[r2SCAN] Sc2 Si1 Te5 Y3 (space group C2/m, monoclinic), +0.8% equibiaxial strain in (010): density of states within about 0.4 eV of the Fermi energy = 0.311 states/eV per atom, E_strained − E_unstrained = 1.609 meV per atom, average in-plane normal stress (+ tensile, − compressive) = 1.036 GPa
[r2SCAN] Pb2 Sr1 Te3 (space group P-3m1, trigonal), in the SrSn2Te3 lattice: effective mass of electrons = 0.20 m_0